Q: What does AM05 give for fcc Ag (+0.8% axial strain in the [111] direction)?
A: The density of states within about 0.2 eV of the Fermi level is 0.262 states/eV per atom, the mean Fermi velocity is 14.20 10⁵ m/s, the Drude plasma energy (mean over directions) is 9.183 eV, the Drude plasma energy (in the basal plane) is 9.193 eV, the Drude plasma energy (along c) is 9.162 eV and the resistivity times mean free path, ρλ (mean over directions) is 8.412 10⁻¹⁶ Ω m².
Measurements on unstrained Ag (Fm-3m) find a plasma energy of 9.2 eV (Drude plasma energy), a plasma energy of 9.17 eV (Drude fit to measured dielectric function) and a plasma energy of 9 eV (approximate, Drude plasma energy).

Task: estimate the PBEsol result for HfTaAl [Ima2] (on the lattice of HfTaGa).
Answer: density of states within about 0.2 eV of the Fermi level 0.494 states/eV per atom, Drude plasma energy (mean over directions) 2.997 eV and resistivity times mean free path, ρλ (mean over directions) 22.21 10⁻¹⁶ Ω m²

Task: estimate the BLYP result for SrMgMnPt2 [#119] (remark: not the ground state).
Answer: density of states within about 0.2 eV of the Fermi level 0.424 states/eV per atom, spin polarisation near the Fermi level -28.81 % and largest spin moment on one atom 3.830 μB

Q: What does PBEsol give for In4BAs5 [#160]?
A: The density of states within about 0.2 eV of the Fermi level is 0.055 states/eV per atom.